DFT results

Hg2Be4S3Se3 (space group P3m1) by DFT-HSE06 -> computed energy gap 2.02 eV
Cl₆HOs (space group C2/m), under 2 GPa by r2SCAN+D3(BJ) -> computed energy gap 0.76 eV